First-principles data

Crystal	Functional	Remark	Thermodynamic threshold energy at 0 K [eV]
the gas-phase dissociative electron attachment e⁻ + MoCp2H2 → MoCpH2⁻ + Cp	B2GP-PLYP-D3(BJ)//ωB97X-D3(BJ)	not checked against measurements; the double hybrid and the other functionals disagree	4.43